DFT results

When V$_{3}$TiO$_{8}$ (space group P2/m, monoclinic) (+1% (001) biaxial strain, out-of-plane dimension fixed) is calculated with r2SCAN, the mean distance to the nearest neighbour is 1.919 Å, the shortest distance from O to its first shell of neighbours is 1.895 Å and the longest distance from O to its first shell of neighbours is 2.022 Å.

When PbZrBa$_{2}$O$_{6}$ (space group P4/mmm, tetragonal) (in the Ba$_{2}$TiPbO$_{6}$ lattice) is calculated with PBEsol, the mean distance to the nearest neighbour is 2.214 Å and the mean distance from the Zr site to its 6 nearest neighbours is 2.038 Å.

When AuZn2Ga2 (space group Ccc2) (-1.5% biaxial strain in the (010) plane, other dimensions held) is calculated with PBE, the mean distance to the nearest neighbour is 2.625 Å, the shortest distance from Zn to its first shell of neighbours is 2.602 Å and the longest distance from Zn to its first shell of neighbours is 3.027 Å.

When an atomically thin sheet of ZrPtSe$_{4}$ is calculated with PBEsol, the mean distance to the nearest neighbour is 2.562 Å, the height between the outermost atoms is 3.231 Å, the lattice constant a is 3.715 Å, the lattice constant b is 6.039 Å and the mean distance from the Pt site to its 6 nearest neighbours is 2.538 Å.